Simulation summary

[DFT-r2SCAN] Mo5SrO8 (P2_1/c): modulus of elasticity in shear = 96 GPa, Young's modulus E = 245 GPa
[r2SCAN+D4] ZrSe2 (zirconium diselenide) (R-3m): modulus of elasticity in shear = 15 GPa, Young's modulus E = 39 GPa
[DFT-r2SCAN] W2Ta3B12 (Immm): modulus of elasticity in shear = 233 GPa, Young's modulus E = 557 GPa
[r2SCAN+rVV10] Sb4O4BrF3 (P21/m): modulus of elasticity in shear = 16 GPa, Young's modulus E = 40 GPa
[r2SCAN+rVV10] ordered GeSb0.5As1.5 (Pmc2_1): modulus of elasticity in shear = 19 GPa, Young's modulus E = 47 GPa
[DFT-r2SCAN] AlLiSi (F-43m): modulus of elasticity in shear = 44 GPa, Young's modulus E = 107 GPa
[DFT-r2SCAN] Ga3Sc2HO6F (P2/m): modulus of elasticity in shear = 28 GPa, Young's modulus E = 70 GPa
[r2SCAN+rVV10] Cd4SbPBr2 (Pc): modulus of elasticity in shear = 7 GPa, Young's modulus E = 19 GPa
[DFT-r2SCAN] ScAsO4 (Cmcm): modulus of elasticity in shear = 52 GPa, Young's modulus E = 131 GPa
[r2SCAN+U] HfCu2O3 (P6_3cm): modulus of elasticity in shear = 29 GPa, Young's modulus E = 81 GPa
[DFT-r2SCAN] Ca2SrO3 (P-3m1): modulus of elasticity in shear = 72 GPa, Young's modulus E = 176 GPa
[DFT-r2SCAN] Zr2YN3 (P-3m1): modulus of elasticity in shear = 158 GPa, Young's modulus E = 385 GPa